Simulation summary

Ti$_6$Zn$_2$C (titanium zinc carbide) (P4/mmm, tetragonal) by PET-MAD-S 1.6 (machine-learned potential) => lowest zone-center optical phonon frequency (negative if imaginary) 125.3 cm^-1